Calculated properties

Q: What does PBE+D3(BJ) give for Bi4AsTeSe3Br (Cm)?
A: The mean atomic volume is 29.5 Å³ per atom.

Task: estimate the PBE result for Hg4Zn6Te5SSe4 (Pm).
Answer: mean atomic volume 28.9 Å³ per atom

Task: estimate the PBEsol result for SrCaSbI (P4/mmm).
Answer: mean atomic volume 34.5 Å³ per atom

Q: What does r2SCAN give for SnGeSe₂ (Cm)?
A: The mean atomic volume is 25.9 Å³ per atom.

Task: estimate the PBEsol result for ScTaGa₂As₂ (F222).
Answer: mean atomic volume 16.6 Å³ per atom

Task: estimate the PBE result for GeSc₂Te₄ (I4̄m2).
Answer: mean atomic volume 29.2 Å³ per atom

Task: estimate the PBEsol result for In₃AlGaAs₅ (Cm).
Answer: mean atomic volume 25.8 Å³ per atom

Q: What does MACE-MPA-0+D3(BJ) (machine-learned potential) give for SnSSe (P2₁/m)?
A: The mean atomic volume is 23.8 Å³ per atom.

Task: estimate the PET-OMat-S (machine-learned potential) result for monoclinic GaAlO₃.
Answer: mean atomic volume 10.4 Å³ per atom

Task: estimate the PBEsol result for Ti₂MoSi₆ (C222).
Answer: mean atomic volume 13.6 Å³ per atom

Q: What does SevenNet-l3i5 (machine-learned potential) give for TiCrFe2S4 (P2/m) (remark: doubtful: it relaxed to a cell whose proportions differ from the given one's by over 8%)?
A: The mean atomic volume is 13.1 Å³ per atom.

Q: What does r2SCAN give for CaI₂ (Pnnm)?
A: The mean atomic volume is 41.9 Å³ per atom.